[DFT-PBEsol] CuSnPTe (R3m), on the lattice of CuSnAsTe: calculated band gap = 0.00 eV
[LC-ωPBE] ordered Sc0.75Al0.25N (Pm-3m), at 6 GPa: calculated band gap = 6.28 eV
[MS1] ReGe (P213), on the lattice of ReSi: calculated band gap = 0.00 eV
[DFT (r2SCAN)] CuPtWTi (Pmmm): calculated band gap = 0.00 eV